DFT results

bare Ru(0001), reaction [C4H6O2]H* + RuO4 → [C4H6O2]ORuO2(OH)* at a full inhibitor layer of butanoic acid (bound by nPrCOOH → C4H7O2* + ½ H2; 6.3 per nm²), less one molecule per cell,, 1.57 nm² cell | optB88-vdW//r2SCAN+rVV10 (remark: not checked against measurements; an unconfirmed saddle; the adsorbed precursor is ionized, so this holds only at about one per cell) | activation energy from the adsorbed state 1.55 eV
NH2/H-terminated Si(100)-(2×1) (one of each per dimer, all NH2 on the same side of the dimer row), reaction Si-H* + Hf(MeCp)2Me(OMe) → Si-Hf(MeCp)2(OMe)* + CH4 (Hf(MeCp)2Me(OMe) = methoxo(methyl)bis(methylcyclopentadienyl)hafnium), 1.18 nm² cell | r2SCAN+rVV10 (remark: this method missed its lab check on barriers; crowded by its periodic images) | activation energy from the adsorbed state 1.59 eV
bare (010) surface plane of NiSi (Pnma indexing, shortest cell edge along b), reaction HfCp(NMe2)3 → Hf(C5H5)(NMe2)2* + NMe2* (with further changes of bonds; HfCp(NMe2)3 = (cyclopentadienyl)tris(dimethylamido)hafnium), 1.13 nm² cell | RPBE//r2SCAN+rVV10 (remark: r2SCAN+rVV10 missed its lab check on barriers; crowded by its periodic images; the slab has a lower form) | activation energy from the adsorbed state 0.54 eV | apparent barrier (transition state vs. separated reactants) 1.42 eV
hydroxylated monoclinic ZrO2(-111), with 4.5 bridging OH per nm², carrying the product of Ru(dmbd)(CO)3 → Ru(dmbd)(CO)2* + CO, reaction Ru(dmbd)(CO)2* + H2 → RuH(CO)2(dmbd·H)*, 1.33 nm² cell | ωB97M-V//r2SCAN+rVV10 (remark: not checked against measurements; an unconfirmed saddle) | activation energy from the adsorbed state 1.48 eV | apparent barrier (transition state vs. separated reactants) 1.26 eV
β-Si3N4(0001) with 6.0 OH and 6.0 NH per nm², carrying the product of O-H* + RuCp2 → O-Ru(C5H5)* + CpH, reaction Ru(C5H5)* + H2 → RuH(C5H5)* + H* (with that H on an atom that held the fragment), 1.50 nm² cell | optB88-vdW//r2SCAN+rVV10 (remark: not checked against measurements; a higher saddle may lie on the way; an unconfirmed saddle; the slab has a lower form) | activation energy from the adsorbed state 1.06 eV | apparent barrier (transition state vs. separated reactants) 0.61 eV
amorphous WO3 with 4.1 OH per nm² (a model of tungsten's native oxide), carrying the product of MoF6 → MoF5* + F*, reaction MoF5* + H2 → MoHF4* + HF, 1.46 nm² cell | optB88-vdW//r2SCAN+rVV10 (remark: not checked against measurements; a higher saddle may lie on the way; an unconfirmed saddle; one patch of a glass that a learned potential made; the precursor's own reaction is doubtful) | activation energy from the adsorbed state 1.73 eV | apparent barrier (transition state vs. separated reactants) 1.60 eV
a-SiO2 (4.1 OH/nm²), reaction C2F3O2* + H2 → CF3COOH + H* at a full inhibitor layer of CF3COOH (bound by CF3COOH + OH* → C2O2F3* + H2O; 3.4 per nm²), 1.45 nm² cell | rev-vdW-DF2//r2SCAN+rVV10 (remark: r2SCAN+rVV10 missed its lab check on layers' densities and losses; one patch of a glass that a learned potential made; the slab has a lower form) | activation energy from the adsorbed state 1.81 eV | apparent barrier (transition state vs. separated reactants) 1.70 eV | energy change of reaction from isolated reactants to adsorbed products 0.51 eV | net reaction energy with reactants and products at infinite separation 0.88 eV | by-product desorption energy 0.37 eV
model native oxide of Mo: a-MoO3, 4.1 OH nm⁻², reaction Ru(cymene)(chd) → Ru(cymene)* + chd (Ru(cymene)(chd) = (1,3-cyclohexadiene)(p-cymene)ruthenium), 1.46 nm² cell | optB88-vdW//r2SCAN+rVV10 (remark: r2SCAN+rVV10 missed its lab check on barriers; a lower path may exist; from a constrained structure, not a true saddle; its electronic state is in doubt; one patch of a glass that a learned potential made) | activation energy from the adsorbed state 1.45 eV | apparent barrier (transition state vs. separated reactants) -0.68 eV
bare W(110), reaction MoF6 → MoF5* + F* at a full inhibitor layer of butanal (bound by butanal → C4H7O* + ½ H2; 4.0 per nm²), 1.48 nm² cell | optB88-vdW//r2SCAN+rVV10 (remark: not checked against measurements; from a constrained structure, not a true saddle; the adsorbed precursor is ionized, so this holds only at about one per cell; the top may be a constrained point on the way into the layer) | activation energy from the adsorbed state 0.57 eV
wurtzite-structure (B4) CoO(0001) with 5.7 bridging OH per nm², standing in for the native oxide of cobalt, reaction Mo(C6H6)2 → C12H11Mo* + H* (by C-H scission), 1.40 nm² cell | r2SCAN+rVV10 (remark: this method missed its lab check on barriers; a lower path may exist) | activation energy from the adsorbed state 1.86 eV
(-111) facet of monoclinic HfO2 bearing 2.3 terminal and 2.3 bridging hydroxyl (OH) groups per square nanometer, reaction O-H* + RuO4 → O-RuO3(OH)*, 1.31 nm² cell | r2SCAN+rVV10 (remark: this method missed its lab check on barriers; a lower path may exist; the adsorbed and transition states count from slightly different forms of the surface; the reference surface relaxed to a lower form; the surface rearranged as it relaxed) | activation energy from the adsorbed state 1.22 eV
bare Si-Co-Si-terminated CoSi2(111) surface, reaction C5H14NSi* → CH3* + C4H11NSi* at a full inhibitor layer of (dimethylamino)trimethylsilane (bound by SiMe3(NMe2) → SiC5H14N* + H*; 2.7 per nm²), 1.10 nm² cell | rev-vdW-DF2//r2SCAN+rVV10 (remark: r2SCAN+rVV10 missed its lab check on layers' densities and losses) | activation energy (E_act) 2.47 eV
amorphous-like RuO2 layer on Ru(0001) with 3.8 surface OH per nm² (modelling Ru's native oxide), reaction C4H12NOSi* + H2 → C4H13NOSi + H* at a full inhibitor layer of bis(dimethylamino)dimethylsilane (bound by SiMe2(NMe2)2 + H* → SiC4H12N* + C2H7N; 1.9 per nm²), 1.57 nm² cell | RPBE//r2SCAN+rVV10 (remark: r2SCAN+rVV10 missed its lab check on layers' densities and losses; its electronic state is in doubt; one patch of a glass that a learned potential made; the reference surface relaxed to a lower form; the surface rearranged as it relaxed) | activation energy from the adsorbed state 0.27 eV | apparent barrier (transition state vs. separated reactants) 0.31 eV | energy change of reaction from isolated reactants to adsorbed products -0.43 eV | net reaction energy with reactants and products at infinite separation -1.01 eV | by-product desorption energy -0.59 eV
O-MoOF3*-bearing amorphous Al2O3 surface with 7.2 OH per nm², made by O-H* + MoOF4 → O-MoOF3* + HF, reaction MoOF3* + H2 → MoHF3(OH)*, 1.11 nm² cell | r2SCAN+rVV10 (remark: not checked against measurements; a lower path may exist; one patch of a glass that a learned potential made; the slab has a lower form) | activation energy from the adsorbed state 2.05 eV | apparent barrier (transition state vs. separated reactants) 1.95 eV
O-covered TiN(111) (1 ML O in the sites the next N layer would occupy), 1/3 of the O carrying H, reaction Ru(PhEt)(Et-chd) → C16H21Ru* + H* (by C-H scission; Ru(PhEt)(Et-chd) = (1-ethyl-1,4-cyclohexadiene)(ethylbenzene)ruthenium), 0.93 nm² cell | rev-vdW-DF2//r2SCAN+rVV10 (remark: r2SCAN+rVV10 missed its lab check on barriers; crowded by its periodic images) | activation energy from the adsorbed state 2.99 eV | apparent barrier (transition state vs. separated reactants) 1.78 eV
bare NiAl(110), reaction BuSH → SBu* + H* (by S-H scission; BuSH = butanethiol), 0.92 nm² cell | rev-vdW-DF2//r2SCAN+rVV10 (remark: r2SCAN+rVV10 missed its lab check on barriers; an unconfirmed saddle) | activation energy from the adsorbed state 0.24 eV | apparent barrier (transition state vs. separated reactants) -0.58 eV